1. BaCaAg2P2 (space group No. 164), n-type conduction: HSE06 + spin-orbit coupling peak thermoelectric power factor per relaxation time at 300 K for a thermopower magnitude of 100 μV/K or more 13 ×10¹⁰ W/(m K² s)
2. SrAs2O6 (space group No. 162), n-type conduction: HSE06 + spin-orbit coupling maximum power factor divided by relaxation time at 300 K 2.8 ×10¹⁰ W/(m K² s), maximum power factor divided by relaxation time at 600 K 7.7 ×10¹⁰ W/(m K² s), maximum power factor divided by relaxation time at 900 K 14 ×10¹⁰ W/(m K² s)